| Formula | Case | Theory | Shortest bond from adsorbate C to surface Ir [Å] |
|---|---|---|---|
| adsorbed CH3 on bare Ir(111) | associative (non-dissociative) adsorption at 0.98 nm⁻² | vdW-DF2 | 2.17 |